At the r2SCAN+rVV10 level, the band of the C-C stretch of CH3 bonded to C (mixed with the N-C stretch of CH3 bonded to N; the 2nd highest in wavenumber of 3 such; 2 modes per cell) at the reacting site after the step Hf(NEtMe)4 → Hf(NEtMe)3* + NEtMe* on pristine (0001) face of beta-Si<sub>3</sub>N<sub>4</sub> (1.5 nm² cell) (remark: such values missed their lab check in r2SCAN+rVV10; the product may have lower forms) shows an intensity-weighted centroid of the harmonic frequencies of 1001 cm-1 and a harmonic band position after H → D exchange of 828 cm-1.
At the transition-state theory on HSE06-D3(BJ)//r2SCAN+rVV10 level, the etch step (*Ge)(*Si)(*SiH)GeH + HF(g) → (*Ge)(*SiH)GeHF + *SiH (HF breaking the Ge-Si back bond) on dimerized Si<sub>0.5</sub>Ge<sub>0.5</sub>(100)-(2×1) with all dimer atoms singly capped by hydrogen (at the Ge that starts bonded to H at 1.54, Si at 2.40, Si at 2.46 and Ge at 2.44 Å, whose 2.40 Å bond breaks, 1.22 nm² cell) (remark: r2SCAN+rVV10 missed its lab check on barriers; one random arrangement of the alloy) shows a log10 reaction rate (s⁻¹ per free site, from gas, 1 Torr, 25 °C) of -25.9, a log10 reaction rate (s⁻¹ per free site, from gas, 1 Torr, 250 °C) of -13.4, a log10 reaction rate (s⁻¹ per free site, from gas, 1 Torr, 600 °C) of -6.6, a log10 of the rate constant in s⁻¹ for passage from the adsorbed state through the TS at 25 °C of -19.8 and a log10 of the rate constant in s⁻¹ for passage from the adsorbed state through the TS at 250 °C of -6.2.
According to ωB97M-V//ωB97X-D3(BJ), Rh(Me-amd)(CO)<sub>2</sub> + Cl → Rh(CH<sub>3</sub>NC(CH<sub>2</sub>)NCH<sub>3</sub>)(CO)<sub>2</sub> + HCl in the gas phase (Me-amd: N,N'-dimethylacetamidinate) has an Eckart tunnelling correction κ for the highest-energy TS at 100 °C of 1, an Eckart tunnelling correction κ for the highest-energy TS at 200 °C of 1, an Eckart tunnelling correction κ for the highest-energy TS at 300 °C of 1 and an Eckart tunnelling correction κ for the highest-energy TS at 400 °C of 1.
At the HSE06 ΔSCF level, a Si atom (bonded to 2 O at 1.61 to 1.62 Å and 2 Si at 2.31 to 2.35 Å; bonded to the added O; 0.9 Å into the Si from the interface) at interstitial O (charge 0; 0.3 Å into the Si from the interface) in a stack of SiO<sub>2</sub> on (110) silicon (remark: atoms' shifts narrowly missed their lab check; one small model of the interface; the frozen core made Si's shifts 12% too large in test molecules) shows a Si 2p core-level shift (CLS) referenced to the same atom in the defect-free cell of 0.56 eV.
At the HSE06-D3(BJ)//r2SCAN+rVV10 level, the etch step *OH + *OH → *O + H2O(g) (H2O forming from OH and a neighbouring OH; once the site has reacted with 2 HF) on clean (001) face of ZrO<sub>2</sub> in the monoclinic phase (1.07 nm² cell) (remark: the surface is metastable, as it has a lower form) shows a theoretical band gap of the thin slab at the transition state, including surface states of 5.06 eV, a theoretical E<sub>g</sub> (thin slab with surface states, after the step, any gaseous product desorbed) of 5.06 eV, a vacuum-aligned highest occupied level of the product slab, free of gaseous products of -8.30 eV and a position of the slab's lowest empty electronic level after the step and loss of any gaseous product (vacuum level set to zero) of -3.24 eV.
According to rev-vdW-DF2//r2SCAN+rVV10, the reaction AsH3(g) + Cl* → AsH2* + HCl(g) (exchange with a surface group; the two bonds swap partners) at a surface Ge atom on Cl-covered Ge(110) (1.36 nm² cell) (remark: not checked against measurements; includes the strain of a crowded layer) has a barrier height referenced to the adsorbed state of 1.96 eV, a ΔE<sub>TS</sub> with reactants at infinite separation as reference of 1.69 eV, a reverse barrier from the adsorbed products of 2.16 eV and an overall barrier height, largest energy difference between any state and a later, higher one, counting desorption of 1.96 eV.
According to RPBE, Sn on the Al site at the CSL interface between Al-terminated θ-CuAl<sub>2</sub>(001) and TiN(001) (one solute atom per 0.72 nm², matched at 1:4 surface cells, rotated by 0°, TiN strained by 0.3% and 0.3%) (remark: not checked against measurements; an idealized interface, with no sites tried inside the TiN; the solute relaxes over 1 Å off that site) has a solute segregation energy to the energetically preferred site from a substitutional site in bulk CuAl<sub>2</sub> (negative if bound) of 0.17 eV.
According to r2SCAN + T-matrix and Boltzmann transport, Zn on Si's site in 4H-SiC [P63mc] (4H polytype, hexagonal (h) Si site, charge -1, 1 unpaired electron, no free-carrier scattering, averaged over directions) (remark: this method missed its lab check on dopants that give free carriers; the defect's scattering is probably a little low; leaves out scattering by the defect's spin or reorientation; rough, as it's largely extrapolated to long waves; rough, as its electronic state depends on the k-points) has a κ<sub>L</sub> at 300 K with 1 × 10²¹ defects/cm³ of 73.4 W/m-K.
At the HSE06 level, the (N<sub>O</sub> + F<sub>O</sub>) complex in disilicon dinitride oxide (Si<sub>2</sub>N<sub>2</sub>O) [#36] (charge +1, spin 1/2, about Cs symmetry, nucleus: N with 3 Si at 1.72 to 1.73 Å, 2.76 Å from the atom with the most spin, mean of 2 alike) shows a principal component of A(¹⁴N) with the smallest absolute value of 0.06 MHz, an intermediate-magnitude principal value of the ¹⁴N hyperfine tensor of 0.19 MHz, a largest-magnitude principal component of the nitrogen-14 hyperfine interaction of 5.94 MHz and a core-polarization contribution to the ¹⁴N isotropic hyperfine coupling constant of -1.76 MHz.
At the HSE06 level, the (H<sub>i</sub> + Sc<sub>Hf</sub>) complex in ordered Hf<sub>0.5</sub>Zr<sub>0.5</sub>O<sub>2</sub> [#7] (polar orthorhombic phase, Hf and Zr in alternate (001) planes, charge -1, spin 1/2, about C1 symmetry, nucleus: Zr with 7 O at 2.04 to 2.29 Å, 3.55 Å from the atom with the most spin) (remark: hardly checked against measurements for such a metal; this charge is never the stable one; much of the isotropic part may be the PAW potential's error; the isotropic part is numerically unsure by about 3 MHz; the orbital term is left out, and may be large; the isotropic part lacks core polarization) shows an a<sub>iso</sub>(⁹¹Zr) of -10.5 MHz.
According to r2SCAN+rVV10, a lone W adatom on the Si-alloyed Cu(111) surface, with Si in 25% of top-layer sites (remark: functionals disagree on its spin; the added element's arrangement is assumed) has an energy change on swapping places with a surface atom of -2.184 eV.
At the RPBE level, Pt at the Mo(110)/TiN(111) coincidence interface with Ti-terminated TiN (one solute atom per 0.98 nm², matched at 14:13 surface cells, rotated by 0.8°, TiN strained by 0.2% and -2.7%) (remark: not checked against measurements; an idealized interface, with no sites tried inside the TiN) shows a solute binding energy at the most stable site relative to a substitutional site in bulk Mo, negative if bound of -0.95 eV.
At the r2SCAN+rVV10 level, a shorted capacitor of wurtzite Ga0.67Sc0.33N (0001) between Si-ended CoSi2(111) electrodes (8 cation planes thick, ordered alloy with zigzag chains of the rarer cation, fluorite-type CoSi2 strained to fit the film, abrupt single-domain model, planes counted from the interface that the polarization points away from) (remark: not checked against measurements) shows a DOS at the Fermi level in cation layer 1 of 0.018 per eV per cation, a DOS at the Fermi level in cation layer 2 of 0.0013 per eV per cation, a DOS at the Fermi level in cation layer 3 of 0.00020 per eV per cation, a DOS at the Fermi level in cation layer 4 of 5e-05 per eV per cation, a DOS at the Fermi level in cation layer 5 of 0.00017 per eV per cation and a DOS at the Fermi level in cation layer 6 of 0.0017 per eV per cation.
According to RPBE//rev-vdW-DF2, the reaction Ir(C2H4)2(acac)* → Ir(C2H4)(acac)* + C2H4* on Ir(111) precovered with 5.6 NH per nm² (1.61 nm² cell, acac: acetylacetonate) (remark: the layer has a lower arrangement that the search missed; the layer rearranges into a higher form than its reference, and a lower one may exist; the search may have missed a lower arrangement of the layer; any barrier to entering the layer is left out) has a TS energy vs. gas-phase reactant of 2.65 eV.
At the rev-vdW-DF2 level, the reaction Al(CH3CH(CH2)CH3)3Br* → Al(CH3CH(CH2)CH3)2Br* + CH3CH(CH2)CH3* on Al-terminated D023-ZrAl3(110) (remark: this method puts whole depositions too far uphill) shows a ΔE of reaction with adsorbates at infinite separation of -0.61 eV.
According to HSE06, Ga substituting for Si near the Si<sub>3</sub>N<sub>4</sub>/Al<sub>0.25</sub>Ga<sub>0.75</sub>N interfaces on both polar faces (5.6 Å into the amorphous Si3N4 from interface 1, the metal face, (0001), of Al0.25Ga0.75N against Si3N4, at a site bonded to 4 N) (remark: one site in one model) has a total spin magnetisation in charge state -1 of 0.00 μ_B, a nearest-neighbor distance of the Ga atom, to N, charge state -1 of 1.816 Å and an intrinsic atomic orbital (IAO) partial charge of Ga in charge state -1 of 0.95 e.